DFT results

formula  case  functional  electron band mass [m0]  experiment
cubic diamond (C)  at 6 GPa  DFT (PBE)  0.40  C (diamond, Fd-3m) at ambient pressure: electron mass 0.386 m_e (single crystal, conductivity, time-resolved cyclotron resonance)